PBEsol gives orthorhombic ordered InBr₀.₅I₀.₅ (Amm2, no. 38) a me* of 0.18 m_e. PBE gives Mg8As4BrCl3 (R-3m) a me* of 0.16 m_e. LDA gives orthorhombic Ca₂Mg₂OF₆ (Pmmn, no. 59) a me* of 0.50 m_e. PBE predicts that rhombohedral In₂AlGaO₆ (R3, no. 146) has a me* of 0.22 m_e. PBEsol gives monoclinic BeAl₂O₄ (P2₁/m, no. 11) a me* of 0.43 m_e. PBE gives orthorhombic Sn₂GeSiO₈ (Pmmm, no. 47) a me* of 0.21 m_e. r2SCAN+D3(BJ) gives a freestanding sheet of CdI2-type MgI₂ (P3̄m1, no. 164) (2 monolayers) (remark: doubtful: the result may have an error that comes from the set-up or the analysis) a me* of 0.40 m_e. PBE gives cubic CuAg₃Br₄ (P4̄3m, no. 215) a me* of 0.17 m_e. PBEsol predicts that orthorhombic Mg₃AsP (Cmme, no. 67) has a me* of 0.28 m_e. PBEsol predicts that monoclinic Mg₃Cd₃Zn₆Se₄S₈ (Cm, no. 8) has a me* of 0.15 m_e. r2SCAN+D3(BJ)-ATM predicts that cubic Ag₈S₃O (F4̄3m, no. 216) has a me* of 0.39 m_e. r²SCAN gives monoclinic SnGeSi₂O₈ (Pm, no. 6) a me* of 0.36 m_e.